Simulation summary

formula, case, functional, remark, nuclear quadrupole coupling constant C_Q of ¹⁷O [MHz]
amorphous InGaZnO4 (cooled at 3 K/ps), "O atom (bonded to 2 Ga and 1 Zn at 1.89 to 2.02 Å), defect-free, quenched sample 3", r²SCAN with semicore states, such values missed their lab check; a learned potential made the glass, -1.81